DFT results

r2SCAN+rVV10 predicts that the barium aluminum selenide BaAl2Se4 in Cccm, no. 66 (at T = 600 K) has a median heat-carrier MFP of 9.2 nm, a κ-weighted median phonon speed of 1.8 km s⁻¹ and a median lifetime of heat-carrying phonons of 5.2 ps.
r2SCAN+rVV10 predicts that AlGeSe in R-3m (at 300 K) has a median heat-carrier MFP of 120 nm, a κ-weighted median phonon speed of 2.4 km s⁻¹ and a median lifetime of heat-carrying phonons of 43 ps.
r2SCAN predicts that tetragonal LaOF in P4/nmm, no. 129 (at T = 300 K) has a median heat-carrier MFP of 16 nm, a κ-weighted median phonon speed of 2.8 km s⁻¹ and a median lifetime of heat-carrying phonons of 5.6 ps.
r2SCAN predicts that the rubidium palladium sulfide Rb2Pd3S4 in Fddd, no. 70 (at T = 300 K) has a median heat-carrier MFP of 7.7 nm, a κ-weighted median phonon speed of 1.7 km s⁻¹ and a median lifetime of heat-carrying phonons of 5.0 ps.
r2SCAN predicts that the yttrium palladium oxide Y2Pd2O5 in P4_2/m, no. 84 (at T = 600 K) has a median heat-carrier MFP of 19 nm, a κ-weighted median phonon speed of 3.7 km s⁻¹ and a median lifetime of heat-carrying phonons of 4.9 ps.
r2SCAN predicts that alpha-CaF2 (at T = 600 K) has a median heat-carrier MFP of 3.9 nm, a κ-weighted median phonon speed of 3.6 km s⁻¹ and a median lifetime of heat-carrying phonons of 0.96 ps.
r2SCAN gives As2 Hf3 Ni4 Sb2 in I-42m, no. 121 (at T = 300 K) a median heat-carrier MFP of 64 nm, a κ-weighted median phonon speed of 2.5 km s⁻¹ and a median lifetime of heat-carrying phonons of 20 ps.
r2SCAN+U predicts that kutnahorite (CaMn(CO3)2) (at T = 600 K) has a median heat-carrier MFP of 6.0 nm, a κ-weighted median phonon speed of 3.3 km s⁻¹ and a median lifetime of heat-carrying phonons of 1.6 ps.
r2SCAN gives the platinum aluminum oxide PtAlO4 in I4_1md, no. 109 (at T = 300 K) a median heat-carrier MFP of 140 nm, a κ-weighted median phonon speed of 3.7 km s⁻¹ and a median lifetime of heat-carrying phonons of 34 ps.
r2SCAN gives the barium lanthanum gallium oxide BaLaGa3O7 in Cmm2, no. 35 (at T = 300 K) a median heat-carrier MFP of 15 nm, a κ-weighted median phonon speed of 2.4 km s⁻¹ and a median lifetime of heat-carrying phonons of 5.2 ps.
r2SCAN predicts that rock-salt MnS (at T = 300 K) (remark: These force constants put the top of the spectrum at 303 cm⁻¹, where frozen waves give 320, so the fit is doubtful) has a median heat-carrier MFP of 48 nm, a κ-weighted median phonon speed of 3.2 km s⁻¹ and a median lifetime of heat-carrying phonons of 15 ps.
r2SCAN+U predicts that the vanadium molybdenum oxide VMoO5 in Cm, no. 8 (at T = 600 K) has a median heat-carrier MFP of 12 nm, a κ-weighted median phonon speed of 3.3 km s⁻¹ and a median lifetime of heat-carrying phonons of 3.0 ps.
r2SCAN gives the nickel palladium silicide NiPd3Si4 in P2_1/m, no. 11 (at T = 300 K) a median heat-carrier MFP of 41 nm, a κ-weighted median phonon speed of 2.9 km s⁻¹ and a median lifetime of heat-carrying phonons of 12 ps.
r2SCAN gives O5 Sc2 Si1 in I4_1/amd, no. 141 (at T = 600 K) a median heat-carrier MFP of 6.1 nm, a κ-weighted median phonon speed of 4.3 km s⁻¹ and a median lifetime of heat-carrying phonons of 1.7 ps.
r2SCAN+rVV10 gives Se1 Sr2 Te1 in R-3m, no. 166 (at T = 600 K) a median heat-carrier MFP of 13 nm, a κ-weighted median phonon speed of 1.9 km s⁻¹ and a median lifetime of heat-carrying phonons of 6.0 ps.
r2SCAN+rVV10 predicts that the strontium tin arsenide Sr5Sn2As6 in Pbam, no. 55 (at T = 600 K) has a median heat-carrier MFP of 11 nm, a κ-weighted median phonon speed of 2.1 km s⁻¹ and a median lifetime of heat-carrying phonons of 5.1 ps.
r2SCAN gives LaB2O4Cl in P-1 (at 600 K) a median heat-carrier MFP of 2.2 nm, a κ-weighted median phonon speed of 3.8 km s⁻¹ and a median lifetime of heat-carrying phonons of 0.58 ps.
r2SCAN predicts that O2 Se1 Y2 in P-3m1, no. 164 (at T = 300 K) has a median heat-carrier MFP of 39 nm, a κ-weighted median phonon speed of 2.9 km s⁻¹ and a median lifetime of heat-carrying phonons of 13 ps.
r2SCAN gives Heusler Co2MnGa in Fm-3m, no. 225 (at T = 300 K) a median heat-carrier MFP of 32 nm, a κ-weighted median phonon speed of 2.8 km s⁻¹ and a median lifetime of heat-carrying phonons of 11 ps.
r2SCAN+rVV10 gives the yttrium aluminum selenide YAlSe3 in Pm, no. 6 (at T = 300 K) a median heat-carrier MFP of 8.1 nm, a κ-weighted median phonon speed of 1.6 km s⁻¹ and a median lifetime of heat-carrying phonons of 5.6 ps.
r2SCAN predicts that Li3CeBi2 intermetallic in P-3m1, no. 164 (at T = 600 K) has a median heat-carrier MFP of 23 nm, a κ-weighted median phonon speed of 1.8 km s⁻¹ and a median lifetime of heat-carrying phonons of 12 ps.
r2SCAN+U predicts that CoTiF6 in R-3 (at 300 K) has a median heat-carrier MFP of 11 nm, a κ-weighted median phonon speed of 2.7 km s⁻¹ and a median lifetime of heat-carrying phonons of 3.8 ps.
r2SCAN+U gives the yttrium cobalt titanium oxide Y2CoTiO6 in P2_1/c, no. 14 (at T = 600 K) a median heat-carrier MFP of 17 nm, a κ-weighted median phonon speed of 3.5 km s⁻¹ and a median lifetime of heat-carrying phonons of 3.6 ps.
r2SCAN+U predicts that 9R-BaMnO3 in R-3m (at 300 K) has a median heat-carrier MFP of 37 nm, a κ-weighted median phonon speed of 2.8 km s⁻¹ and a median lifetime of heat-carrying phonons of 12 ps.
r2SCAN gives MgScO(BO3) in Pnma (at 600 K) a median heat-carrier MFP of 8.0 nm, a κ-weighted median phonon speed of 4.0 km s⁻¹ and a median lifetime of heat-carrying phonons of 1.8 ps.
r2SCAN gives In1 Nb1 O8 Te2 in Pca2_1, no. 29 (at T = 300 K) a median heat-carrier MFP of 4.3 nm, a κ-weighted median phonon speed of 1.7 km s⁻¹ and a median lifetime of heat-carrying phonons of 2.8 ps.
r2SCAN+rVV10 gives Ge1 Hf1 S4 in Cmc2_1, no. 36 (at T = 600 K) a median heat-carrier MFP of 26 nm, a κ-weighted median phonon speed of 2.3 km s⁻¹ and a median lifetime of heat-carrying phonons of 11 ps.
r2SCAN gives Pt7Cu intermetallic in Fm-3m, no. 225 (at T = 600 K) a median heat-carrier MFP of 5.1 nm, a κ-weighted median phonon speed of 1.7 km s⁻¹ and a median lifetime of heat-carrying phonons of 2.5 ps.
r2SCAN gives Ca6Sn2NH in Fm-3m (at 600 K) a median heat-carrier MFP of 13 nm, a κ-weighted median phonon speed of 2.6 km s⁻¹ and a median lifetime of heat-carrying phonons of 4.5 ps.
r2SCAN predicts that the magnesium oxide MgO (at T = 300 K) has a median heat-carrier MFP of 43 nm, a κ-weighted median phonon speed of 5.9 km s⁻¹ and a median lifetime of heat-carrying phonons of 6.1 ps.
r2SCAN gives the zinc palladium gallium oxide ZnPdGaO4 in C2/m, no. 12 (at T = 600 K) a median heat-carrier MFP of 21 nm, a κ-weighted median phonon speed of 3.2 km s⁻¹ and a median lifetime of heat-carrying phonons of 5.6 ps.
r2SCAN gives the barium platinum titanium oxide Ba2PtTiO6 in Fm-3m, no. 225 (at T = 300 K) a median heat-carrier MFP of 46 nm, a κ-weighted median phonon speed of 3.2 km s⁻¹ and a median lifetime of heat-carrying phonons of 11 ps.